Relaxed structures from a DFT study of the aqueous cleavage of the Al-N bond of Al(OH)2(H2O)-NHAl(OH)2(H2O) (a cluster model of AlN) by HF; 3 further explicit waters

They can include metastable forms and fragments. Learned potentials proposed many of the starting structures.

The products' complex (2 Al, 1 F, 16 H, 1 N and 9 O atoms, singlet), relaxed in B3LYP-D4 in a continuum of water:
29
pbc="F F F"
O 0.889 0.692 -1.706
Al 0.487 -1.02 -1.421
O 0.527 -2.311 -2.627
O -1.447 -0.749 -1.662
N 2.45 -1.386 -1.035
Al -2.275 1.235 1.264
O -2.441 1.3 -0.495
O -1.968 -0.482 1.542
O -0.948 2.215 1.872
F -3.738 1.71 2.02
O 1.503 1.772 0.761
O 1.966 -0.565 2.013
O 0.1 -1.427 0.356
H 0.162 1.248 -2.018
H -0.292 -2.562 -3.072
H -1.776 -0.788 -2.574
H -1.994 -0.812 2.45
H 2.623 -2.331 -0.68
H -2.215 2.124 -0.946
H -1.862 0.085 -1.232
H -1.116 3.148 2.061
H 2.991 -1.304 -1.9
H 1.306 1.423 -0.145
H 2.876 -0.741 -0.366
H 0.614 1.984 1.146
H 1.662 -0.507 2.932
H 1.865 0.356 1.64
H 0.816 -1.216 1.028
H -0.765 -1.091 0.792

The reactants' complex (2 Al, 1 F, 16 H, 1 N and 9 O atoms, singlet), relaxed in B3LYP-D4 in a continuum of water:
29
pbc="F F F"
O -0.143 1.673 2.205
Al -0.801 0.058 2.536
O 0.567 -0.98 2.979
O -2.188 0.023 3.597
N -1.298 -0.698 0.864
Al 0.04 -0.843 -0.608
O -0.535 -2.374 -1.369
O 1.49 -0.818 -1.954
O 1.294 -1.775 0.621
F 2.329 1.557 -1.984
O -1.096 0.274 -1.791
O 0.084 2.261 -3.057
O 0.868 0.799 -0.035
H 1.236 -2.741 0.553
H 1.221 -0.667 3.618
H 1.249 -1.175 -2.822
H -2.113 0.412 4.479
H -2.104 -0.186 0.493
H -1.297 -2.801 -0.961
H 1.917 0.089 -2.103
H -0.181 3.135 -2.731
H 1.137 -1.54 1.595
H -1.66 -1.642 1.036
H -0.688 1.056 -2.278
H -1.583 -0.245 -2.451
H 1 2.102 -2.691
H -0.764 2.413 2.161
H 0.551 1.332 0.752
H 1.469 1.3 -0.653
